compound, symmetry, case, method, density of states N(E) averaged over approximately E_F ± 0.2 eV [states/eV per atom]
IrNi3Se8, #164, "two-dimensional structure, 3 layers", rVV10, 0.430